DFT results

formula & space group & functional & result \\
\hline
GdI & R-3m & r2SCAN+rVV10 & mean Bader basin volume (Gd) 29.3 Å³; mean Bader basin volume (I) 42.6 Å³ \\
As2BaPt & Cm, #8 & r2SCAN+rVV10 & mean Bader basin volume (Ba) 27.4 Å³; mean Bader basin volume (Pt) 25.6 Å³; mean Bader basin volume (As) 25.3 Å³ \\
FeLaSi & P4/nmm, #129 & r²SCAN & mean Bader basin volume (La) 25.3 Å³; mean Bader basin volume (Fe) 13.7 Å³; mean Bader basin volume (Si) 23.0 Å³ \\
Hf2NiGe & P21/m & r²SCAN & mean Bader basin volume (Hf) 14.8 Å³; mean Bader basin volume (Ni) 18.2 Å³; mean Bader basin volume (Ge) 21.4 Å³ \\
AuCaSi & P63/mmc, #194 & r²SCAN & mean Bader basin volume (Ca) 13.9 Å³; mean Bader basin volume (Au) 30.2 Å³; mean Bader basin volume (Si) 21.6 Å³ \\
C14H12MnN2O6 & P21/c, #14 & r2SCAN+rVV10 & mean Bader basin volume (N) 15.8 Å³; mean Bader basin volume (H) 5.4 Å³; mean Bader basin volume (Mn) 9.7 Å³; mean Bader basin volume (C) 10.0 Å³; mean Bader basin volume (O) 15.7 Å³ \\
Sc2ZrCo3 & P-3m1 & r²SCAN & mean Bader basin volume (Sc) 10.7 Å³; mean Bader basin volume (Zr) 14.5 Å³; mean Bader basin volume (Co) 19.6 Å³ \\
Ca2CuPd & Fm-3m, #225 & r²SCAN & mean Bader basin volume (Ca) 14.1 Å³; mean Bader basin volume (Pd) 32.5 Å³; mean Bader basin volume (Cu) 26.5 Å³ \\
CoCu2PdSc4 & R-3m, #166 & r²SCAN & mean Bader basin volume (Sc) 11.2 Å³; mean Bader basin volume (Co) 22.2 Å³; mean Bader basin volume (Pd) 26.2 Å³; mean Bader basin volume (Cu) 20.9 Å³ \\
In2SnZr9 & P4/mmm, #123 & r²SCAN & mean Bader basin volume (Zr) 19.9 Å³; mean Bader basin volume (In) 28.6 Å³; mean Bader basin volume (Sn) 30.1 Å³ \\
Mo2Ti2V5 & C2/m, #12 & r²SCAN & mean Bader basin volume (Ti) 11.7 Å³; mean Bader basin volume (V) 14.4 Å³; mean Bader basin volume (Mo) 19.2 Å³ \\
C12H10O2 & P-1 & r2SCAN+rVV10 & mean Bader basin volume (C) 9.2 Å³; mean Bader basin volume (H) 6.2 Å³; mean Bader basin volume (O) 16.3 Å³ \\